Simulation summary

crystal  symmetry  case  functional  remark  result  expt.
CuInTeS  No. 9  -  r2SCAN+SOC  The undoped crystal's own electrons and holes change the coefficient by 10 μV/K or more up to 10¹⁸ per cm³ at 600 K and up to 10¹⁹ at 900 K, and the second set's often at heavier doping and lower temperature too. Those values, of which some even have their sign reversed, hang on the gap, and on giving electrons and holes the same relaxation time. r2SCAN usually makes a gap too narrow. HSE06 gives these bands a gap of 1.00 eV  undoped Seebeck coefficient (third, 300 K) -572 μV/K; undoped Seebeck coefficient (third, 600 K) -275 μV/K; undoped Seebeck coefficient (third, 900 K) -173 μV/K  -
TmCuAs2  P4/nmm  -  DFT-r2SCAN  -  resistivity at 300 K 25 μΩ cm  -
K4EuP2S8  No. 72  T/K = 300  r2SCAN+rVV10  -  lattice thermal conductivity (a) 0.58 W/(m K); lattice thermal conductivity (b) 0.39 W/(m K); lattice thermal conductivity (c) 0.73 W/(m K)  -
GaS  No. 166  -  r2SCAN and r2SCAN+rVV10  -  electronic permittivity 5.85; ionic permittivity 2.29; refractive index 2.42; birefringence 0.294; reflectance below the gap 0.172; electronic polarisability 6.37 Å³ per formula unit  GaS (P63/mmc): refractive index 2.715 (at 633 nm); GaS (hexagonal, P63/mmc): electronic permittivity 5.3 (along c)